According to DFT-PBEsol, W at the Σ3 (110) twist grain boundary in bcc Mo (one solute atom per 0.84 nm²) (remark: the same calculation in r2SCAN missed its lab check) has a ΔE_seg for the most stable segregation site, bulk Mo substitutional reference (negative = attractive) of 0.01 eV.